[Bi(OH)3] (solvent: water) (trigonal pyramidal, singlet) was studied in B3LYP-D4/C-PCM with 12 explicit outer waters, where its mean bond length from Bi to hydroxide equals 2.146 Å, its number of hydrogen bonds donated to the outer waters equals 3 and its number of hydrogen bonds accepted from the outer waters equals 5.